Calculated properties

Q: What does r2SCAN+D3(BJ) give for PdSnSe4 [C2/m]?
A: The ΔEf is -0.38 eV/atom.